Compound  System  Method  Remark  Result
BO on the Ni/Si-terminated (111) surface of NiSi  -  rev-vdW-DF2  this method missed its lab check  E$_{f}$ [BH$_{3}$(g)/H$_{2}$O(g)/H$_{2}$(g) reference] -2.25 eV
SiH$_{3}$ on Si-terminated tetragonal MoSi$_{2}$(112) in the presence of preadsorbed oxygen (12.1 × 10¹⁴ atoms/cm²)  slab area 1.24 × 10⁻¹⁴ cm² per cell  r²SCAN+rVV10//rev-vdW-DF2  the same calculation in rev-vdW-DF2 missed its lab check on clean surfaces; the surface itself rearranges; the layer has a lower arrangement that the search missed; may include a further rebuilding of the surface  formation energy relative to SiH$_{4}$(g) and H$_{2}$(g) -0.38 eV; change in adsorption energy relative to the clean surface (positive = weaker binding) 0.48 eV